Calculated properties

4H-SiC (No. 186), C-on-Si antisite defect paired with S replacing C, 4H polytype, charge +1, spin 1/2, on the hexagonal site of C and the quasi-cubic site of Si, about Cs symmetry, nucleus: C with 3 C at 1.56 to 1.58 Å, part of the defect and with the most spin by HSE06 => A_iso(¹³C) 106 MHz, dipolar ¹³C hyperfine coupling constant T (A∥ = a_iso + 2T) 59.9 MHz, integrated spin magnetization in the atom's Voronoi volume 0.555 electrons, local s-channel spin population (PAW-sphere projection) 0.026 electrons, net p-electron spin within the atom's projector augmented-wave sphere 0.326 electrons
C (Fd-3m), Be on C's site next to O on C's site, charge +1, spin 1/2, about Cs symmetry, nucleus: C with 4 C at 1.50 to 1.55 Å, 1.5 Å from the atom with the most spin by PBEsol on HSE06 geometries => A_iso(¹³C) -5.91 MHz, dipolar ¹³C hyperfine coupling constant T (A∥ = a_iso + 2T) 1.99 MHz, integrated spin magnetization in the atom's Voronoi volume 0.010 electrons